{"compound": "half-Heusler TiIrAs", "space_group": "F-43m, no. 216", "method": "PBEsol", "bulk modulus B_0 [GPa]": 186}